We ran r2SCAN+rVV10 on intermetallic CaY₂ScBi₄ (space group P2/m, #10) and found that its Sc NQCC (absolute value) is 1.75 MHz and its Sc NQR frequency ν_NQR (highest line) is 0.374 MHz.
We ran DFT-r2SCAN on MgZnS2 (space group P3m1) and found that its Zn NQCC (absolute value) is 1.52 MHz and its Zn NQR frequency ν_NQR (highest line) is 0.456 MHz.
When C₁₂H₆MnN₂O₄ (space group C2/c, #15) is calculated with r2SCAN+rVV10, the N NQCC (absolute value) is 3.88 MHz and the N NQR frequency ν_NQR (highest line) is 3.07 MHz.
When Y₃Sb₂S (space group Immm, #71) is calculated with r2SCAN+rVV10, the S NQCC (absolute value) is 2.41 MHz and the S NQR frequency ν_NQR (highest line) is 1.20 MHz.
We ran r2SCAN+rVV10 on potassium sodium lithium bromide (KNaLiBr₃) (space group P2₁/m, #11) and found that its Na NQCC (absolute value) is 0.740 MHz, its Na NQR frequency ν_NQR (highest line) is 0.386 MHz, its EFG Vzz (Li) is 0.043 ×10²¹ V/m², its ηQ(Li) is 0.97, its Li NQCC (absolute value) is 0.041 MHz and its Li NQR frequency ν_NQR (highest line) is 0.024 MHz.
We ran DFT-r2SCAN on magnesium indium gallium fluoride (MgInGaF₆) (space group P312, #149) and found that its In NQCC (absolute value) is 51.9 MHz, its In NQR frequency ν_NQR (highest line) is 8.65 MHz, its EFG Vzz (Ga) is 0.96 ×10²¹ V/m², its ηQ(Ga) is 0.00, its Ga NQCC (absolute value) is 3.96 MHz and its Ga NQR frequency ν_NQR (highest line) is 1.98 MHz.
When TlWSbO6 (space group Ima2) is calculated with DFT-r2SCAN, the Sb NQCC (absolute value) is 57.8 MHz and the Sb NQR frequency ν_NQR (highest line) is 16.8 MHz.
We ran DFT-r2SCAN on intermetallic CoNi₂Zn (space group Cmmm, #65) and found that its Ni NQCC (absolute value) is 6.26 MHz, its Ni NQR frequency ν_NQR (highest line) is 3.14 MHz, its EFG Vzz (Zn) is 1.90 ×10²¹ V/m², its ηQ(Zn) is 0.49, its Zn NQCC (absolute value) is 5.61 MHz and its Zn NQR frequency ν_NQR (highest line) is 1.61 MHz.
When Rb₂PoBr₂Cl₄ (space group I4/m, #87) is calculated with r2SCAN+rVV10, the Cl NQCC (absolute value) is 27.8 MHz and the Cl NQR frequency ν_NQR (highest line) is 13.9 MHz.
We ran DFT-r2SCAN on LiBa2TcN4 (space group P21/m) and found that its Tc NQCC (absolute value) is 4.55 MHz and its Tc NQR frequency ν_NQR (highest line) is 0.728 MHz.
We ran DFT-r2SCAN on hafnium zirconium oxide (HfZrO) (space group P3m1, #156) and found that its Zr NQCC (absolute value) is 4.85 MHz, its Zr NQR frequency ν_NQR (highest line) is 1.46 MHz, its EFG Vzz (O) is -1.54 ×10²¹ V/m², its ηQ(O) is 0.00, its O NQCC (absolute value) is 0.955 MHz and its O NQR frequency ν_NQR (highest line) is 0.287 MHz.
We ran r2SCAN+rVV10 on C₈H₁₄NO₇V (space group P1̄, #2) and found that its V NQCC (absolute value) is 6.52 MHz and its V NQR frequency ν_NQR (highest line) is 1.36 MHz.
We ran DFT-r2SCAN on intermetallic PdPt₂Cu (space group R3̄m, #166) and found that its Cu NQCC (absolute value) is 11.7 MHz and its Cu NQR frequency ν_NQR (highest line) is 5.85 MHz.
We ran r2SCAN+rVV10 on LaNCl₃ (space group P1̄, #2) and found that its N NQCC (absolute value) is 5.69 MHz and its N NQR frequency ν_NQR (highest line) is 4.29 MHz.
We ran DFT-r2SCAN on barium zinc aluminum germanide (Ba₂Zn₄AlGe₃) (space group P4̄m2, #115) and found that its Al NQCC (absolute value) is 12.8 MHz and its Al NQR frequency ν_NQR (highest line) is 3.83 MHz.
When Rb3CoO3 (space group P63/m) is calculated with r2SCAN+U, the Co NQCC (absolute value) is 112 MHz, the Co NQR frequency ν_NQR (highest line) is 24.1 MHz, the EFG Vzz (O) is -3.22 ×10²¹ V/m², the ηQ(O) is 0.41, the O NQCC (absolute value) is 1.99 MHz and the O NQR frequency ν_NQR (highest line) is 0.580 MHz.
We ran r2SCAN+rVV10 on CaSb₂Te₄ (space group R3̄m, #166) and found that its Sb NQCC (absolute value) is 9.35 MHz and its Sb NQR frequency ν_NQR (highest line) is 2.80 MHz.
When intermetallic Sc₂Co₂Sn (space group Immm, #71) is calculated with DFT-r2SCAN, the Co NQCC (absolute value) is 27.8 MHz, the Co NQR frequency ν_NQR (highest line) is 5.73 MHz, the EFG Vzz (Sn) is 12.9 ×10²¹ V/m² and the ηQ(Sn) is 0.90.
We ran DFT-r2SCAN on intermetallic Sr₂Mg₂Pd (space group C2/c, #15) and found that its Mg NQCC (absolute value) is 5.45 MHz, its Mg NQR frequency ν_NQR (highest line) is 1.54 MHz, its EFG Vzz (Pd) is -3.73 ×10²¹ V/m², its ηQ(Pd) is 0.44, its Pd NQCC (absolute value) is 59.5 MHz and its Pd NQR frequency ν_NQR (highest line) is 17.2 MHz.
We ran DFT-r2SCAN on intermetallic CaLaRhPd (space group Amm2, #38) and found that its Pd NQCC (absolute value) is 103 MHz and its Pd NQR frequency ν_NQR (highest line) is 27.5 MHz.
We ran DFT-r2SCAN on Cu6In (space group R-3) and found that its In NQCC (absolute value) is 42.7 MHz and its In NQR frequency ν_NQR (highest line) is 7.12 MHz.
We ran DFT-r2SCAN on ordered ScIn₀.₅Al₀.₅ (space group Cmmm, #65) and found that its In NQCC (absolute value) is 236 MHz, its In NQR frequency ν_NQR (highest line) is 39.2 MHz, its EFG Vzz (Al) is -2.54 ×10²¹ V/m², its ηQ(Al) is 0.16, its Al NQCC (absolute value) is 8.99 MHz and its Al NQR frequency ν_NQR (highest line) is 2.68 MHz.
When intermetallic Sc₃Au₄Zn₂Ga₂ (space group P3̄m1, #164) is calculated with DFT-r2SCAN, the Ga NQCC (absolute value) is 40.0 MHz and the Ga NQR frequency ν_NQR (highest line) is 20.0 MHz.
When zirconium cobalt antimonide (Zr₆CoSb₂) (space group P6̄2m, #189) is calculated with DFT-r2SCAN, the Sb NQCC (absolute value) is 7.47 MHz and the Sb NQR frequency ν_NQR (highest line) is 2.24 MHz.
We ran DFT-r2SCAN on intermetallic Ca₂LaNi₈Pt (space group R3̄m, #166) and found that its La NQCC (absolute value) is 45.4 MHz and its La NQR frequency ν_NQR (highest line) is 9.72 MHz.
We ran r2SCAN+rVV10 on strontium gallium oxide (Sr₃GaO) (space group Pm3̄m, #221) and found that its Ga NQCC (absolute value) is 14.4 MHz, its Ga NQR frequency ν_NQR (highest line) is 7.22 MHz, its EFG Vzz (O) is -0.76 ×10²¹ V/m², its ηQ(O) is 0.00, its O NQCC (absolute value) is 0.469 MHz and its O NQR frequency ν_NQR (highest line) is 0.141 MHz.
When BiScO3 (space group C2/m) is calculated with DFT-r2SCAN, the Sc NQCC (absolute value) is 12.7 MHz and the Sc NQR frequency ν_NQR (highest line) is 2.61 MHz.
When intermetallic MgNiPtGa (space group I4̄m2, #119) is calculated with DFT-r2SCAN, the Ni NQCC (absolute value) is 1.57 MHz, the Ni NQR frequency ν_NQR (highest line) is 0.786 MHz, the EFG Vzz (Ga) is -1.21 ×10²¹ V/m², the ηQ(Ga) is 0.00, the Ga NQCC (absolute value) is 5.00 MHz and the Ga NQR frequency ν_NQR (highest line) is 2.50 MHz.
When Cr₂TcAsO₆ (space group P1, #1) is calculated with r2SCAN+U, the As NQCC (absolute value) is 129 MHz and the As NQR frequency ν_NQR (highest line) is 64.7 MHz.
When intermetallic Zr₂Ir₂Ga (space group C2/c, #15) is calculated with DFT-r2SCAN, the Ga NQCC (absolute value) is 16.5 MHz and the Ga NQR frequency ν_NQR (highest line) is 8.80 MHz.
When scandium zinc oxide (Sc₃Zn₃O) (space group Fd3̄m, #227) is calculated with DFT-r2SCAN, the O NQCC (absolute value) is 0.793 MHz and the O NQR frequency ν_NQR (highest line) is 0.238 MHz.
When cesium potassium lead fluoride (CsKPbF₆) (space group P312, #149) is calculated with DFT-r2SCAN, the K NQCC (absolute value) is 3.07 MHz, the K NQR frequency ν_NQR (highest line) is 1.53 MHz, the EFG Vzz (Pb) is 5.25 ×10²¹ V/m², the ηQ(Pb) is 0.00, the EFG Vzz (F) is 13.2 ×10²¹ V/m² and the ηQ(F) is 0.04.